α-cristobalite SiO2(101) slab with 4.9 single Si–OH groups per square nanometer of surface, reaction O-Si(OEt)3* + H2O2 → O-Si(OEt)2(OOH)* + EtOH (co-reactant's ligand exchange; following O-H* + Si(OEt)4 → O-Si(OEt)3* + EtOH; the grafted Si is bonded to one O of the surface), lateral cell size 1.63 nm² by r2SCAN+rVV10 => highest occupied level of the slab relative to the vacuum level before the reaction -7.14 eV, energy of the slab's lowest unoccupied state relative to the vacuum level before reaction -1.09 eV, highest occupied level of the slab relative to the vacuum level after the reaction and removal of any gaseous product -7.44 eV, energy of the slab's lowest unoccupied state relative to the vacuum level after reaction and removal of any gas-phase product -1.98 eV